According to binary-encounter-Bethe (BEB) theory on G0W0 levels//ωB97X-D3(BJ), gaseous Ir(acac)(CO) (name: (acetylacetonato)(carbonyl)iridium) (remark: not checked against measurements) has a total electron-impact ionization cross section at 8 eV of 0.119 Å², a total electron-impact ionization cross section at 10 eV of 1.25 Å², a total electron-impact ionization cross section at 12 eV of 2.74 Å², a total electron-impact ionization cross section at 15 eV of 5.21 Å², a total electron-impact ionization cross section at 20 eV of 10.6 Å² and a total electron-impact ionization cross section at 30 eV of 18.4 Å².

At the DFT-HSE06 level, an O vacancy holding one H (charge 0; as H on metal; the missing O was bonded to 4 Zn; nearest metals Zn at 1.9 Å, Zn at 2.1 Å, Zn at 2.1 Å, Zn at 2.7 Å and Zn at 3.3 Å) in a-InZnO (In:Zn = 1:3) (remark: not checked against measurements; a learned potential made the glass; the structure isn't a minimum in HSE06; it may ionize in a larger cell) shows a ΔE vs. the mean of the q+1 and q−1 charge states (state q never stable if ΔE > 0) of 0.81 eV.

At the DFT-PBEsol level, NbN in Fm$\bar{3}$m ((110)[1$\bar{1}$0] shear with a fixed superimposed hydrostatic pressure of 4 GPa, other stresses relaxed to their hydrostatic values, stress and strain in excess of the hydrostatic preload) (remark: in r2SCAN the structure is unstable, or nearly so, even before it's strained) shows a shear stress (true) at 1.4% applied shear strain of 4.40 GPa, a shear stress (true) at 3.5% applied shear strain of 10.3 GPa, a shear stress (true) at 7% applied shear strain of 19.0 GPa, a shear stress (true) at 10.5% applied shear strain of 25.4 GPa, a shear stress (true) at 14% applied shear strain of 28.7 GPa and a shear stress (true) at 17.5% applied shear strain of 29.9 GPa.

At the LAK on r2SCAN geometries level, an O atom (bonded to 2 Ga and 1 Zn; 3.45 Å from the defect) at interstitial H (charge +1; as a hydroxyl; nearest metals Ga at 2.3 Å, Zn at 2.5 Å, Zn at 2.5 Å, Ga at 2.9 Å and Ga at 3.1 Å) in a-GaZnO (Ga:Zn = 2:1) (remark: such values missed their lab check; a learned potential made the glass) shows a ¹⁷O QCC (C_Q) of 4.92 MHz.

At the level of a mean-field microkinetic model on rev-vdW-DF2 (worse than guessing on published processes), thermal Ir ALD on Ir(100) using (MeCp)Ir(CHD) followed by H$_2$ (doses: 10 Pa for 2 s then 100 Pa for 10 s, with 5 s purges, chd: 1,3-cyclohexadiene) (remark: this model missed its lab check; the precursor already loosens a ligand as it lands; the model has no sink for the precursor's carbon, so any that stays limits growth; no growth of Ir; that may be false, as this functional puts deposition too far uphill; not yet steady) shows a net Ir GPC at 200 °C of 0.0083 atoms/nm².

According to optB88-vdW//rev-vdW-DF2, adsorbed HI on Mo(110) with preadsorbed C$_6$H$_6$ at 1.7 per nm² (1.75 nm² of surface per periodic cell) (remark: the same calculation in rev-vdW-DF2 missed its lab check on clean surfaces; an adsorbed state may be short-lived; the clean surface's cell may differ in width) has a change in adsorbate binding energy from the clean surface (positive = weakened, negative = strengthened) of -0.01 eV.

At the RPBE//r2SCAN+rVV10 level, TiO$_2$-terminated tetragonal SrTiO$_3$(001), initially clean, with 0.8 HBr nm⁻² adsorbed (simulation cell with a 1.21 nm² cross-section parallel to the surface) shows a vacuum-level shift ΔE$_{vac}$ from the unmodified surface, with the slab-interior potential as reference of 0.66 eV.

According to BEEF-vdW on rev-vdW-DF2 geometries, an ordered monolayer of the thiol C11H24OS (R-SH → RS* + H*, R = 11-hydroxyundecyl, H* on a surface anion) on bare rutile SnO2(110) (2.33 molecules per nm², 1 per cell) (remark: this kind of calculation missed its lab check; sensitive to the slab's thickness; such changes were mostly too negative) has a WF shift vs. uncoated substrate (flat-band vacuum-level step) of -0.23 eV.